First-principles data

With r²SCAN+rVV10, we obtain for As4SiSnZn2 in I-42m, tetragonal a cell volume per atom of 23 Å^3/atom.
Calculations on Ge2Ni10O16Sb in R-3m, rhombohedral with DFT (r2SCAN) yield a crystal density of 6.32 g cm⁻³, a formation energy with respect to competing phases of 67 meV per atom, a cohesion energy of 4.83 eV atom⁻¹ and a D(E_F) of 0.34 per eV per atom.